DFT results

Within hybrid DFT (HSE06), tetragonal Fe3Ir4Si (No. 139) is found to have an enthalpy of formation of -0.50 eV/atom.
cubic Sr2AlNbO6 (No. 225) (+2.25% biaxial strain parallel to (111)) was studied in DFT (PBEsol), where its strain energy per atom equals 13.48 meV/atom and its average in-plane stress (tensile positive) equals 7.947 GPa.
Within HISS, TiMoPbC (P63mc) is found to have an average volume per atom of 15.2 A^3/atom.
Within DFT (r2SCAN), BeAs2 (C2/c) (at 16 GPa) is found to have a hole effective mass mh* harmonically averaged over directions of 0.185 mₑ.
trigonal RbAlSe2O8 (No. 164) was studied in hybrid DFT (HSE06), where its calculated bandgap energy equals 5.08 eV.
Within HSE06+D3(BJ), monoclinic SrClI (No. 12) is found to have a calculated minimum direct band gap of 5.524 eV and a hole effective mass mh* harmonically averaged over directions of 1.647 mₑ.
Within BLYP, hexagonal LaRu3Ni2 (No. 191) is found to have an electronic DOS in a window of about ±0.2 eV centered on the Fermi energy of 1.181 states/eV per atom.
LaMnP2 (R-3m) was studied in DFT (PBEsol), where its electronic DOS in a window of about ±0.2 eV centered on the Fermi energy equals 0.725 states/eV per atom, its Fermi velocity averaged over the Fermi surface equals 2.219 10⁵ m/s, its DOS spin polarization near EF equals -89.75 % and its largest local spin magnetic moment μ_spin equals 2.082 Bohr magnetons.
Within PET-OMAD-S (machine-learned potential), Ga5Al3AsSb7 (Pmm2) is found to have a θD from the mean sound velocity of 258.2 K.
Within r2SCAN+D3(BJ)-ATM, tetragonal La4Al2O (No. 139) is found to have an average volume per atom of 28.5 A^3/atom.
Within r2SCAN+D3(BJ), cubic NbS2 (No. 205) is found to have a bulk elastic modulus of 130 GPa. In experiments on NbS2 (phase not stated), the bulk modulus is 57 GPa.
Within PBEsol+DMFT, orthorhombic NbZrB2 (No. 38) (remark: doubtful: differences from other cells or methods may come from unequal k-meshes, smearings or other settings) is found to have a quasiparticle mass renormalization of 1.050.